Simulation summary

When La2Zr2Cu2O [I4/mmm] is calculated with BEEF-vdW, the magnetic moment is 0.00 μB per atom.
When cubic Y2Ti2O7(110) covered by cubic ZnAl2S4(110) is calculated with r2SCAN+rVV10 with HSE06 band edges, the valence offset (film less substrate) is 0.720 eV and the conduction offset (film less substrate) is -0.369 eV.
When orthorhombic Ta3N5(110) with a trigonal CaSb2O6(10-12) overlayer is calculated with r2SCAN+rVV10, the work of separation is 1.50 J/m², the shortest distance across is 2.08 Å and the interface dipole is 0.328 eV.
We ran r2SCAN+rVV10 with HSE06 band edges on monoclinic Te2O5(100) covered by orthorhombic PbCl2(001) and found that its valence offset (film less substrate) is 0.105 eV and its conduction offset (film less substrate) is 1.03 eV.